Calculated properties

| compound | space group | system | method | remark | result |
|---|---|---|---|---|---|
| Zn2Pt3V(101) slab | P4/mmm, tetragonal | 10.7 Å thin film | PBEsol | - | calculated band gap 0.00 eV |
| CaAu6Ge2 | P4/mmm | Zn substituting for Au (12-fold site), 1 in 24 | r2SCAN | - | lattice constant a 4.460 Å; lattice constant c 8.641 Å; mean distance from the doped site to its 12 nearest neighbours 2.924 Å; change in volume per atom -0.522 % |
| MgNiSi | Pnma | (010) surface, 7.9 Å film | r2SCAN+rVV10 | - | work function 4.45 eV |
| Mo4VGeSi2(101) slab | I4/mcm, tetragonal | 8.6 Å thin film | HSE06 | - | density of states within about 0.2 eV of the Fermi level 0.483 states/eV per atom |
| Mg2GeSiO6 | P21/c, monoclinic | neutral Si antisite on the Mg site, 40-site supercell | DD-RSH-CAM | - | calculated widest gap near the Fermi level 4.295 eV; calculated gap between filled and empty levels 3.548 eV |
| AgPd(11-20) slab | P-6m2, hexagonal | 5.6 Å thin film | HSE06 | - | density of states within about 0.2 eV of the Fermi level 0.313 states/eV per atom |
| FeSi-type TcSi | - | neutral missing Si atom, 32-atom supercell, Tc-rich conditions | PBEsol | - | formation energy 2.39 eV |
| Zr2HfS3Se3 | Cm, monoclinic | isolated sheet, 2 monolayers | r2SCAN+D3(BJ) | doubtful | ionization energy 6.08 eV |
| MgP2 | Cmce | Te substituting for P (4-fold site), 1 in 24 | LDA | - | calculated widest gap near the Fermi level 0.371 eV; calculated gap between filled and empty levels 0.000 eV |
| Zn3BeS4 | P-43m, cubic | - | r2SCAN | - | formation energy -1.04 eV/atom |
| Cd2Zn2SSeTe2 | Amm2, orthorhombic | - | SevenNet-l3i5 (machine-learned potential) | - | transverse speed of sound in a polycrystal 1.787 km/s; elastic Debye temperature 195.2 K |
| Zr2PdSb3 | P-4m2 | Ti substituting for Zr, 25% Ti | r2SCAN | - | lattice constant a 3.934 Å; lattice constant c 8.528 Å; mean distance from the doped site to its 9 nearest neighbours 2.935 Å; change in volume per atom -2.418 % |
| LuPdAl | P-62m | (10-10) surface, 6.2 Å film | r2SCAN+rVV10 | - | work function 3.24 eV |
| NpOS | P4/nmm, tetragonal | substitutional As impurity at the S site, 1 out of 8 | PBEsol | - | substitution energy 2.10 eV |
| MoNb2Ge6 | C222, orthorhombic | - | PET-OMat-S (machine-learned potential) | - | lowest optical phonon at the zone centre (negative if imaginary) 107.0 cm⁻¹ |
| Nb2Ti2CN3 | P4mm, tetragonal | - | r2SCAN+rVV10 | - | formation energy -1.46 eV/atom |